RPBE//r2SCAN+rVV10 run on amorphous SiO2 with a surface OH density of 4.1 nm⁻², reaction O-Si(NCO)3* + H2O → O-Si(NCO)2(OH)* + HNCO (co-reactant's ligand exchange; following O-H* + Si(NCO)4 → O-Si(NCO)3* + HNCO; the grafted Si is bonded to one O of the surface), lateral cell size 1.45 nm² (remark: r2SCAN+rVV10 missed its lab check on barriers; a higher saddle may lie on the way; one patch of a glass that a learned potential made) finished: ΔE‡ relative to the adsorbed reactants = 1.06 eV, TS energy relative to isolated reactants = 0.91 eV, ΔE‡_rev (adsorbed products → TS) = 1.56 eV